bare TiN(100), reaction [CH3O3S]* + Ru(tmm)(CO)3 → [CH3O3S]Ru(tmm)(CO)2* + CO (Ru(tmm)(CO)3 = tricarbonyl(trimethylenemethane)ruthenium) at a full inhibitor layer of methanesulfonic acid (bound by MeSO3H → CH3SO3* + ½ H2; 5.6 per nm²), 1.78 nm² cell by r²SCAN+rVV10 (remark: not checked against measurements; its electronic state is in doubt) → activation barrier relative to the adsorbed state 1.88 eV